With r2SCAN with HSE06 band edges, we obtain for Cl on O's site in La3AgO6 (P2/m) (site 4o at 0.14 0.25 0.83) a N_unpaired (q = +1) of 0.00, a N_unpaired (q = 0) of 1 and a N_unpaired (q = -1) of 0.00.
With r2SCAN+rVV10, we obtain for the (001) surface of C12H8Cl2FeN4 (P21/c) (ending in half a plane of H over half a plane of H, C, CH, C, Cl, N, H, N, C, C, FeC2, C, C, N, H, N, Cl, C, CH, C, 2 H, 2 H and C) an average surface stress (fxx + fyy)/2 (positive in tension) of 0.0 N/m.
Calculations on Al2Ba3P4 (001) (Pnma, No. 62) (Ba-terminated, with P beneath) with r2SCAN+rVV10 yield a surface energy of 0.82 J m⁻².
Calculations on La10Si8O3 (11-20) (P6/mmm, No. 191) (terminated by 2 La, with La2O2 beneath) with DFT (r2SCAN) yield a workfunction of 2.84 eV.
With r2SCAN+U, we obtain for MoCoF6 (01-12) (R-3, No. 148) (terminated by half a layer of F, with 2 F and CoMo beneath) an on-site magnetic moment μ of the outermost Co atoms of 2.59 μ_B and an on-site magnetic moment μ of the outermost Mo atoms of 1.00 μ_B.
Calculations on the (010) surface of Ba5Ir2O10 (C2221) (ending in Ba (out of Ba3Ir2) over O, 4 O, Ba2Ir2 (out of Ba3Ir2) and 2 O) with DFT (r2SCAN) yield an on-site magnetic moment μ of the outermost Ir atoms of 0.73 μ_B.
Calculations on Li substituting for Sr in Mg2SrS3 (P-3m1, No. 164) (growth conditions most conducive to defect formation) with r2SCAN with HSE06 band edges yield an energy of formation for net charge +1 with the electron chemical potential at the VBM of -0.17 eV and an energy of formation for net charge -1 with the electron chemical potential at the VBM of 1.04 eV.
Calculations on the random-alloy phase of CdxRh1−xSe (x = 0.875) (P63mc, No. 186) with r2SCAN+rVV10 yield an alloy mixing energy E_mix of 73.6 meV atom⁻¹, an interaction parameter Ω of 1.346 eV per shared site, a net spin magnetic moment per atom of 0.09 μB per atom, a calculated density of 5.79 g/cm³ and a (V − V_Vegard)/V_Vegard of 0.2 %.